Calculated properties

CdPbS$_{2}$ (#160), using the CdHgS$_{2}$ cell parameters
functional: MACE-MPA-0 (machine-learned potential)
lowest optical phonon at the zone centre (negative if imaginary): -41.11 cm⁻¹

CsNaMg$_{2}$P$_{2}$ (#99)
functional: BEEF-vdW
lowest optical phonon at the zone centre (negative if imaginary): -86.22 cm⁻¹